compound, system, method, remark, "electron-impact ionization rate coefficient (Maxwellian electrons, kT = 2 eV) [m³/s]", "electron-impact ionization rate coefficient (Maxwellian electrons, kT = 3 eV) [m³/s]", "electron-impact ionization rate coefficient (Maxwellian electrons, kT = 5 eV) [m³/s]", "electron-impact ionization rate coefficient (Maxwellian electrons, kT = 10 eV) [m³/s]"
gaseous SnMe2I2, name: diiododimethyltin, binary-encounter-Bethe (BEB) theory on Hartree-Fock orbitals with an ωB97M-V threshold, not checked against measurements, 9.2e-16, 6.6e-15, 3.8e-14, 1.7e-13
gaseous Ge(SH), name: (sulfanyl)germanium, binary-encounter-Bethe (BEB) theory on Hartree-Fock orbitals with an ωB97M-V threshold, not checked against measurements, 8.4e-16, 4.5e-15, 2.1e-14, 8.1e-14
gaseous HfCl2, name: hafnium dichloride, binary-encounter-Bethe (BEB) theory on Hartree-Fock orbitals with an ωB97M-V threshold, not checked against measurements; Hartree-Fock's electronic state may differ from DFT's, 5.6e-16, 3.6e-15, 2e-14, 8.9e-14
gaseous PhCF3, name: trifluoromethylbenzene, binary-encounter-Bethe (BEB) theory on Hartree-Fock orbitals with an ωB97M-V threshold, not checked against measurements, 3e-16, 2.3e-15, 1.5e-14, 8.7e-14